First-principles data

Formula & Space group & Functional & Remark & Result \\
\hline
La2Pt5Zn5 & Pmmm & r²SCAN & - & interband part of Im ε(ω) at a photon energy of 0.5 eV 105; interband part of Im ε(ω) at a photon energy of 0.75 eV 58; interband part of Im ε(ω) at a photon energy of 1 eV 31; interband part of Im ε(ω) at a photon energy of 1.25 eV 19; interband part of Im ε(ω) at a photon energy of 1.5 eV 15; interband part of Im ε(ω) at a photon energy of 2 eV 12 \\
BaCaMgCl6 & #163 & r²SCAN+rVV10 shifted to the HSE06 gap & - & direct absorption onset at α = 1 μm⁻¹ 7.07 eV; computed optical absorption onset relative to Eg 0.13 eV; direct absorption onset at α = 10 μm⁻¹ 7.45 eV; coefficient of direct absorption for 589 nm light 0.00 per μm; maximum theoretical PV efficiency for a 0.5-micrometer-thick absorber (direct absorption only) 0.0 % \\
La4Ce3AcN8 & #166 & r²SCAN & - & magnitude of ms(Ce) with SOC 0.52 μ_B \\
C6H4HgN4S2 & #15 & r²SCAN+rVV10 shifted to the HSE06 gap & - & long-wavelength limit of the optical refractive index n∞ 1.94; ε∞ 3.76; real part of the complex refractive index at 589 nm 2.00; double refraction at long wavelengths 0.294; refractive-index anisotropy at 589 nm 0.320; Vd 21 \\
Cs3Au2Br7 & #139 & r²SCAN+rVV10 & - & dNN(Au–Br) 2.65 Å; dNN(Cs–Br) 3.58 Å \\
LaYMg2Au4 & #166 & r²SCAN & - & Fermi-level density of states g(EF) in the presence of SOC 0.52 per eV per atom \\
ScIr4Ge2 & #136 & r²SCAN & - & density of electronic states at εF 0.46 per eV per atom \\
Pr(HPO3)(H2PO2)·2H2O & #19 & HSE & 4f levels left out & computed minimum direct band gap 7.35 eV \\